First-principles data

ordered Al0.5Ga0.5Te [Cm] was studied in HSE06+D3(BJ) (remark: doubtful: it includes the strain energy of another functional's geometry), where its ΔE_mix vs. C2/m GaTe and C2/m AlTe equals -9.409 meV/atom.
CuFeSb [P4/nmm] was studied in r2SCAN+rVV10, where its volume equals 15.7 Å³ per atom.
Within r²SCAN, BiScS3 [P21/m] is found to have a harmonic mean of the directional hole effective masses of 0.572 m_e.
Within HSE12, NbCoPtSi2 [I-4m2] is found to have a volume of 13.8 Å³ per atom.
MoReS3Se [P3m1] was studied in HSE06+D3(BJ), where its volume equals 16.8 Å³ per atom.
Within PBEsol+D3(BJ), RbICl2 [P63/mmc] is found to have a volume of 42.8 Å³ per atom.
Within HSE06, Zr2VSi2Ge [Cmmm] (remark: without LO-TO splitting) is found to have a highest optical phonon frequency at Γ of 390 1/cm.
Within PET-MAD-S 1.6+D3(BJ) (machine-learned potential), ordered Ga0.25Al0.75N [Amm2] ([100] axis strained uniaxially by -1%) is found to have an E_strained − E_unstrained of 1.109 meV/atom and a uniaxial tensile stress (negative in compression) of -3.389 GPa.
V2PdCu [P4/mmm] was studied in HSE06, where its volume equals 13.1 Å³ per atom.
Within PET-OMAD-S (machine-learned potential), MgRhCuGa [F-43m] is found to have a volume of 13.7 Å³ per atom.
B1 CdO (-2.25% equibiaxial strain in (110), other strain components zero) was studied in PET-OMAD-S (machine-learned potential), where its E_strained − E_unstrained equals 13.40 meV/atom and its mean biaxial stress (tension positive) equals -7.840 GPa.
HfTiNi2W2 [Imm2] was studied in PBEsol, where its v_t (polycrystal) equals 2.334 km s⁻¹ and its Debye characteristic temperature from elastic data equals 315.9 K.
Within r2SCAN+SOC, VHf2NbC4 [Cmmm] is found to have a DOS within ~0.2 eV of E_F of 0.392 states/eV per atom.
Within r²SCAN, ZnLaLuSiO6 [R3] is found to have an ε(0) of 20.7.
Within PBEsol, Al3N2As [P3m1] (in the Al3N2P lattice) (remark: without LO-TO splitting) is found to have a highest optical phonon frequency at Γ of 751 1/cm.
CuPF6 [Fm-3m] was studied in PBEsol (remark: without LO-TO splitting), where its highest optical phonon frequency at Γ equals 751 1/cm.